PBE0 gives P-phase NaNbO3 (Pbcm) an E$_f$ of -2.60 eV/atom. Experimentally, NaNbO3 (Pbcm) has a formation enthalpy of -1315.9 kJ/mol (298 K). vdW-DF3-opt2 gives ThSi2-type BaGe$_2$ an E$_f$ of -0.58 eV/atom. RPBE predicts that beta-NbPt$_3$ has an E$_f$ of -0.66 eV/atom. BLYP predicts that ZnMn$_2$O$_4$ (I4$_1$/amd) has an E$_f$ of -1.74 eV/atom. Experiment gives it a formation enthalpy of -1337 kJ/mol (hetaerolite, 298.15 K). BLYP gives wolframite InTaO$_4$ an E$_f$ of -2.44 eV/atom. MS2 gives CeSi (Pnma) an E$_f$ of -0.64 eV/atom. r2SCAN+D3 gives PdTe2 (P-3m1) an E$_f$ of -0.35 eV/atom. When it is measured, the formation enthalpy is -75.75 kJ/mol, or -0.2617 eV/atom (298.15 K, solution calorimetry). SCAN predicts that Cr$_2$N (P-31m) has an E$_f$ of -0.42 eV/atom. In the lab, Cr2N (P-31m) shows a formation enthalpy of -30.8 kcal/mol (298.15 K, combustion calorimetry).